Calculated properties

Calculations on Au4SnSiBi4 (Pm, #6) with optB88-vdW yield an average DOS within approximately ±0.4 eV of the Fermi level of 0.455 states/eV per atom. Calculations on Mo2GeSi3 (P4/nmm) with r²SCAN+D3(BJ)-ATM+SOC yield an average DOS within approximately ±0.4 eV of the Fermi level of 0.108 states/eV per atom.